Within PBEsol, the neutral V_Al defect (site 1 of 3) in Al3Ga4InN8 [P3m1, trigonal] (48-atom supercell) (remark: doubtful: the moment doesn't fit the electron count, so bands are partly filled on this k-mesh) is found to have a computed widest gap near the Fermi level of 0.708 eV and a computed gap between filled and empty levels of 0.000 eV.

Pb substituting for As (4-fold site) in CdAs4 [P21/c] (1 in 24) was studied in rMS-RPBEl (remark: doubtful: it includes the strain energy of another functional's geometry), where its substitution energy equals 0.59 eV.

In experiments on GeTe (R3m), the electron affinity is 4.2 eV (2e+20 carriers per cm³, from Al-Al2O3-GeTe junction, tunnelling). Within HLE17, a two-dimensional crystal of GeTe [P212121, orthorhombic] (thickness 1 layer) is found to have an electron affinity of 4.59 eV.

The (100) surface of PrMnGe [P4/nmm] (4.0 Å film) was studied in N12, where its work function equals 2.85 eV.